DFT results

formula, symmetry, case, theory, remark, VBM depth below vacuum [eV], measured
K2VBr6, C2/m, "(001) surface, 11.8 Å film", TASK, -, 6.09, -
zinc telluride, P4_2/mnm, "(100) surface plane, 18.5 Å thick", vdW-DF2, -, 5.53, ZnTe (phase not stated): ionisation energy 5.76 eV (photothreshold)
RuSrPF, P4/nmm, "(100) surface plane, 4.0 Å thick", vdW-DF3-opt1, -, 4.19, -
lanthanum titanium trioxide, C2/m, "(001) surface plane, 5.8 Å thick", HSE06 hybrid DFT, -, 2.92, -
Pb2STe, R3m, "(11-20) surface plane, 6.4 Å thick", r2SCAN+rVV10+SOC, -, 4.84, -
LaO2, Immm, "(010) surface, 13.2 Å film", HSE06 hybrid DFT, -, 5.70, -
Sr2YSbO6, R-3, "(11-20) surface, 5.9 Å film", vdW-DF2, -, 5.34, -
GeSi3, I-42d, "(110) surface plane, slab thickness 7.8 Å, H-passivated", DFT (PBEsol), -, 4.63, -
HgRbBr3, C2/m, "(001) surface plane, 10.2 Å thick", r2SCAN meta-GGA, -, 6.65, -
ZrTl2Br6, R-3, "two-dimensional crystal, N = 3 layers", rVV10, -, 6.72, -
OsFrF6, R-3, "(11-20) surface plane, 4.0 Å thick", HSE06 hybrid DFT, -, 8.30, -
MgLiCl2Br, P2_1/m, "(010) surface plane, 9.4 Å thick", r2SCAN+D3(BJ), -, 7.26, -
Ga3P2As, Cc, "(010) surface plane, 11.7 Å thick", HSE06 hybrid DFT, -, 5.62, -
Na2TiO3, -, "(001) film, about 8 Å thick, with K for the outermost Na", HSEsol, -, 5.08, -
WMo4Se10, Cm, "sheet, 2 layers", r2SCAN+D3(BJ), doubtful, 5.30, -
In2Sr2O5, C2/m, "(100) surface plane, 9.6 Å thick", HSE06 hybrid DFT, -, 4.66, -
Tl2HSBr, P21/m, "(100) surface, 18.0 Å film", r2SCAN+rVV10+SOC, -, 5.12, -
VRb2Cl3F, Immm, "(100) surface plane, 6.3 Å thick", HSE06 hybrid DFT, not the ground state, 3.85, -
diindium tritelluride, R-3c, "(0001) surface plane, 10.0 Å thick", DFT (PBEsol), -, 5.45, -
RbMo3Se3, P63/m, "(0001) surface, 4.5 Å film", DFT (PBEsol), -, 4.31, -
SnGe3C2, P3m1, "(11-20) surface plane, 3.6 Å thick", r2SCAN+D3(BJ)+SOC, -, 4.86, -
Pb3CdSnS5, R3m, "(11-20) surface, 6.1 Å film", HSE06 hybrid DFT, -, 4.64, -
"palladium(II,IV) fluoride", P321, "(10-10) surface plane, 6.3 Å thick", DFT-LDA, -, 8.20, -
α-gadolinium(III) sulfide, -, "(001) surface plane, 22.6 Å thick", HSE12, -, 4.89, -